{"compound": "Pt₅ZnP", "space_group": "P4/mmm", "method": "r²SCAN", "average atomic basin volume of platinum from Bader analysis [Å^3]": 16.9, "average atomic basin volume of zinc from Bader analysis [Å^3]": 9.9, "average atomic basin volume of phosphorus from Bader analysis [Å^3]": 10.7}
{"compound": "NaCuCo₂F₈", "space_group": "Cmmm", "method": "r2SCAN+U", "average atomic basin volume of sodium from Bader analysis [Å^3]": 7.4, "average atomic basin volume of copper from Bader analysis [Å^3]": 7.7, "average atomic basin volume of cobalt from Bader analysis [Å^3]": 8.9, "average atomic basin volume of fluorine from Bader analysis [Å^3]": 13.4}